When RbAlSe2 [#40] is calculated with PET-MAD-S 1.6 (machine-learned potential), the volume per atom is 36 A^3/atom.